{"formula": "hexagonal La2O3", "sg": "P-3m1", "case": "F on O's site next to Ge on La's site, charge -1, spin 1/2, on the O site with 4 La at a mean 2.39 Å, about C1 symmetry, nucleus: La with 7 O at 2.35 to 2.81 Å, 3.9 Å from the atom with the most spin", "xc": "DD-PBE0 on HSE06 geometries", "remark": "this charge is never the stable one; the isotropic part lacks core polarization", "isotropic ¹³⁹La hyperfine coupling a [MHz]": 16.1, "axial ¹³⁹La hyperfine coupling b (A∥ = a + 2b) [MHz]": 1.94}